Compound & Symmetry & System & Method & Remark & Result \\
\hline
monoclinic ZrO$_{2}$ & P2$_{1}$/c & hafnium–magnesium complex ($\mathrm{Hf_{Zr}}$–$\mathrm{Mg_{Zr}}$), net charge -2 e & r2SCAN & such values missed their lab check & O 1s binding energy shift relative to defect-free bulk in the initial-state approximation (single atom 3.0 Å from the defect centre) -0.30 eV; O 1s binding energy shift relative to defect-free bulk in the initial-state approximation (single atom 3.2 Å from the defect centre) -0.79 eV; initial-state O 1s ΔBE referenced to the defect-free host (1 atom, distance to defect center 3.3 Å, algebraic minimum over 2 nonequivalent sites at that distance) -0.82 eV; initial-state O 1s core-level shift (CLS, binding-energy scale) from pristine bulk for one atom in the shell 3.3 Å from the defect center, higher in value of the shell's 2 site classes -0.34 eV; O 1s binding energy shift relative to defect-free bulk in the initial-state approximation (single atom 3.5 Å from the defect centre) -0.84 eV; O 1s binding energy shift relative to defect-free bulk in the initial-state approximation (single atom 3.6 Å from the defect centre) -0.36 eV \\
monoclinic HfO2 & P21/c & In on Hf's site next to S on O's site, charge +3, on the O site with 4 Hf at 2.14 to 2.25 Å & r2SCAN & such values missed their lab check & O 1s binding energy shift relative to defect-free bulk in the initial-state approximation (single atom 5.7 Å from the defect centre) 0.78 eV \\
ordered Hf$_{0.5}$Zr$_{0.5}$O$_{2}$ & Pc & yttrium–yttrium complex ($\mathrm{Y_{Hf}}$–$\mathrm{Y_{Zr}}$), polar o-phase, (001) planes stacked Hf/Zr/Hf/Zr, q = 0 & r2SCAN & such values missed their lab check & initial-state O 1s ΔBE referenced to the defect-free host (1 atom, distance to defect center 4.1 Å, algebraic minimum over 2 nonequivalent sites at that distance) -0.20 eV; initial-state O 1s core-level shift (CLS, binding-energy scale) from pristine bulk for one atom in the shell 4.1 Å from the defect center, higher in value of the shell's 2 site classes -0.13 eV; O 1s binding energy shift relative to defect-free bulk in the initial-state approximation (single atom 4.7 Å from the defect centre) 2.98 eV; O 1s binding energy shift relative to defect-free bulk in the initial-state approximation (single atom 5.0 Å from the defect centre) 2.88 eV \\